rhombohedral ScLiNa2Cl6 (R3), neutral vacancy on the sodium sublattice (site 2 of 2), 40-atom cell | LDA (remark: doubtful: the moment doesn't fit the electron count, so bands are partly filled on this k-mesh) | net spin moment of the cell 0.749 μB | largest spin moment on one atom 0.055 μB
monoclinic Zn5Pd6Fe (100) surface (C2/m), 6.5 Å film | HSE | work function 4.57 eV
monoclinic SnAu3P7 (P21/m) | HSE | calculated widest gap near the Fermi level 0.504 eV | calculated gap between filled and empty levels 0.504 eV
orthorhombic SnInAu2 (100) surface (Pmmn), 4.2 Å film | HSEsol (remark: doubtful) | work function 4.24 eV
B2 NiAl (Pm-3m), Sb substituting for Al, 1 in 16 | GGA-PBEsol | density of states within about 0.4 eV of the Fermi level 0.411 states/eV per atom
1T-VSe2 (P-3m1), lead substitutional on vanadium, 11.1% Pb | rVV10 | density of states within about 0.4 eV of the Fermi level 0.721 states/eV per atom | net spin moment of the cell 0.000 μB | largest spin moment on one atom 0.000 μB
monoclinic Ga2InBAs4 (010) surface (Cm), 9.8 Å film | MACE-MPA-0 (machine-learned potential) | surface energy 0.33 J/m²
monoclinic SnAu2In2 (P21/m) | BEEF-vdW (remark: doubtful: it includes the strain energy of another functional's geometry) | energy of formation -0.10 eV per atom
tetragonal CoFeTi2Sb2 (I-42d) | r²SCAN | net moment 0.17 μB per atom
tetragonal PdS, bismuth substitutional on palladium (site 3 of 3), 1 in 16 | PET-OMat-S (machine-learned potential) | substitution energy 0.53 eV
rhombohedral ZnSc2O4 (R3m), neutral zinc-on-scandium antisite (4-fold site), 28-atom cell | r²SCAN | mean outward shift of the defect site's first shell of neighbours 0.006 Å | largest shift of a host atom 0.041 Å
hexagonal ordered Mg0.75Cd0.25B2 (P6/mmm) | OFR2 | volume 9.9 Å³ per atom
hexagonal GeSb4Te7 (P-3m1), Ni substituting for Ge, 1 in 4 | r²SCAN (remark: doubtful: it includes the strain energy of another functional's geometry) | substitution energy 0.27 eV
cubic V2ZrO7 (Pa-3), lanthanum substitutional on zirconium, 1 in 4 | r2SCAN+rVV10 | net spin moment of the cell 1 μB | largest spin moment on one atom 0.054 μB
monoclinic CsIBr (Cm) | HSE | calculated band gap 2.82 eV
LiSr2RuO6 (I4/m) | r2SCAN+rVV10 | calculated band gap 0.00 eV
tetragonal Al3Rh2Ir (101) surface (P4/mmm), 11.3 Å film | r2SCAN+SOC | density of states within about 0.2 eV of the Fermi level 0.269 states/eV per atom
Ga7P3AsSb3 (Cm), neutral O interstitial, 42-atom cell, from the pure elements | HSE (remark: doubtful: it includes the strain energy of another functional's geometry) | defect formation energy -1.94 eV
Zr3Pd2Al (P4/mmm) | GGA-PBEsol | density of states within about 0.2 eV of the Fermi level 0.845 states/eV per atom | shear modulus (Hill average) 49.73 GPa | Young's modulus (Hill average) 132.7 GPa | elastic constant C11 170.6 GPa | elastic constant C12 97.34 GPa | elastic constant C13 117.7 GPa
Hf3Co3Ga (Cmcm), Si substituting for Ga, 1 in 6 | HSE | density of states within about 0.4 eV of the Fermi level 0.540 states/eV per atom
orthorhombic ordered GaP0.2Sb0.8 (010) surface (Imm2), 10.6 Å film | r²SCAN | surface energy 0.61 J/m²
tetragonal Zn3La2Ba (110) surface (P4/mmm), 10.7 Å film | optB88-vdW | work function 1.75 eV
Cr6CoRu (Pm-3) | r²SCAN | density 8.491 g/cm³ | mean distance to the nearest neighbour 2.205 Å | mean distance from Ru to its 12 nearest neighbours 2.563 Å | mean distance from Co to its 12 nearest neighbours 2.491 Å
Pd2In3 (P-3m1), Pb substituting for In (6-fold site), 11.1% Pb | r2SCAN+SOC | density of states within about 0.4 eV of the Fermi level 0.282 states/eV per atom